First-principles data

crystal & space group & theory & lowest optical phonon at the zone centre (negative if imaginary) [cm⁻¹] \\
\hline
WAl$_2$ & Cmcm & MACE-MPA-0 (machine-learned potential) & 105.1 \\